Computed values

ZrSeTe, free-standing 2D crystal, under an in-plane biaxial strain of +1.5%
functional: r2SCAN meta-GGA
remark: doubtful
VBM depth below vacuum: 5.3 eV

ordered W0.5Mo0.5O3, free-standing 2D crystal, under an in-plane biaxial strain of -1.6%
functional: GGA-PBEsol
remark: doubtful
VBM depth below vacuum: 8.7 eV